First-principles data

Crystal & Space group & Case & Functional & Remark & Result \\
\hline
monoclinic HfO2 & P21/c & N on O's site next to Y on Hf's site, charge +3, spin 1/2, on the O site with 3 Hf at a mean 2.08 Å, about C1 symmetry & HSE06 & - & net spin on all the Hf atoms 0.01 electrons; net spin on all the N atoms 0.66 electrons; net spin on all the O atoms 0.32 electrons; net spin on all the Y atoms 0.00 electrons \\
ZnO (P63mc) with Ge on 2.08% of the Zn sites (8.8×10²⁰ cm⁻³) & - & periodic array of neutral dopants, at the undoped r2SCAN lattice, site symmetry 3m, no spin-orbit coupling & HSE06 on r2SCAN geometries & not checked against measurements & band velocity relative to the undoped band's (corrected for the array's band folding, at the Fermi surface) 1.03; spectral weight kept by the unfolded band (at the Fermi surface) 92 %; share of the band on Ge (at the Fermi surface) 2.5 %; share of the band on the replaced atom before doping (at the Fermi surface) 0.9 % \\